Calculated properties

## (01-12) surface of InF3, ligand transfer F* + SiBr4 → Br* + SiFBr3, which hands Br to a top In atom (originally bonded to 6 F), A = 1.17 nm² per surface cell
r2SCAN+rVV10 results
bond distance of the new Br–In bond in the final state: 2.69 Å